Task: estimate the DFT (LDA) result for niobium arsenide (NbAs) (No. 109) (under biaxial strain of +2% in the (110) plane, other dimensions fixed).
Answer: strain energy per atom 18.21 meV atom⁻¹ and average in-plane stress (tensile positive) 8.114 GPa

Task: estimate the Vashishta (force field) result for indium phosphide (InP) (ε_[001] = +0.8%, uniaxial).
Answer: strain energy per atom 0.310 meV atom⁻¹ and uniaxial stress (tension positive) 0.495 GPa

Q: What does DFT-PBE give for trigonal Cs3Sb2Br9 (P-3m1) (-1% uniaxial strain along [1-100])?
A: The strain energy per atom is 0.142 meV atom⁻¹ and the uniaxial stress (tension positive) is -0.113 GPa.

Q: What does GFN1-xTB (tight binding) give for In2GaN3 (Cm) (+1.2% uniaxial strain along [001])?
A: The strain energy per atom is 0.593 meV atom⁻¹ and the uniaxial stress (tension positive) is 1.013 GPa.